Q: What does r2SCAN meta-GGA give for β-Li₃O₄Ta?
A: The Li RMS displacement per axis at 298 K is 0.120 Å, the Ta RMS displacement per axis at 298 K is 0.062 Å and the O RMS displacement per axis at 298 K is 0.078 Å.